Computed values

| Crystal | Symmetry | System | Theory | Remark | b(⁶³Cu) in A∥ = a + 2b [MHz] |
|---|---|---|---|---|---|
| α-aluminum(III) oxide | R3̄c, no. 167 | point defect Cu_Al, charge -1, spin 1/2, about C1 symmetry, nucleus: Cu with 6 O at 1.92 to 2.16 Å, part of the defect and with the most spin | HSE06 | transition-metal guests' couplings missed their lab check; the orbital term is left out, and may be large | 303 |